Calculated properties

a mean-field microkinetic model on r2SCAN+rVV10//rev-vdW-DF2 (worse than guessing on published processes) gives thermal ALD of NiSi on Ni/Si-terminated NiSi(010) (axes b < a < c) from Ni(EtCp)2, then SiHCl3, then H2 (doses: 10 Pa for 2 s then 100 Pa for 10 s then 100 Pa for 10 s, with 5 s purges) (remark: this model missed its lab check; growth from the precursor alone may be false; the model has no sink for the precursor's carbon, so any that stays limits growth; some by-products' volatility is assumed; saturation is unsure, as dense layers rebuild the surface; no growth of NiSi, with solid C favoured; that may be false, as this functional puts deposition too far uphill) a net Ni gain per ALD cycle at a substrate temperature of 300 °C of 0.00 atoms/nm², a net Si gain per ALD cycle at a substrate temperature of 300 °C of 0.00 atoms/nm², a net Ni gain per ALD cycle at a substrate temperature of 400 °C of -0.0081 atoms/nm² and a net Si gain per ALD cycle at a substrate temperature of 400 °C of -0.0081 atoms/nm².